DFT results

Formula, Symmetry, Method, Energy separation ΔE to the next valence band [eV]
C10H15N5O2, P-1, r2SCAN+rVV10, 0.23
TlCaI3, Cmcm, r2SCAN+rVV10, 0.00
TaCl4F, I-4, r2SCAN+rVV10, 0.00
TbZnB5O10, P21/c, r2SCAN, 0.00
Ba4Sb2SiSe11, "Cmc21, No. 36", r2SCAN+rVV10, 0.02
Ba2MoO5, "Pna21, No. 33", r2SCAN, 0.00
NaHoCr2O8, "I-4m2, No. 119", r2SCAN, 0.08
Ra2InNbO6, "Fm-3m, No. 225", r2SCAN, 0.00